{"formula": "Pd₂B", "sg": "Pnnm, No. 58", "case": "P_{B}, 1/8 substitution", "xc": "PET-OMAD-S (machine-learned potential)", "substitution energy E_sub [eV]": 0.0}
{"formula": "GaAl6P3As4", "sg": "C2/m", "case": "Be substituting for Al (next to 5 As and 1 P), 1 in 18", "xc": "r2SCAN", "remark": "doubtful: it includes the strain energy of another functional's geometry", "substitution energy E_sub [eV]": 1.2}
{"formula": "Ag₄CdGe₂S₇", "sg": "Cc, No. 9", "case": "B_{Ge} (site 2 of 2), 1/4 substitution", "xc": "HSE06", "remark": "doubtful: it includes the strain energy of another functional's geometry", "substitution energy E_sub [eV]": 1.4}
{"formula": "CrIrGa2", "sg": "Fm-3m", "case": "Ge substituting for Ga, 1 in 16", "xc": "PET-OMat-S (machine-learned potential)", "substitution energy E_sub [eV]": 0.7}